Simulation summary

| Compound | Symmetry | Case | Method | Volume [Å³ per atom] |
|---|---|---|---|---|
| yttrium aluminum gallium nitride (YAlGa2N4) | No. 82 | -1.6% uniaxial strain along [001] | DFT (PBEsol) | 12.5 |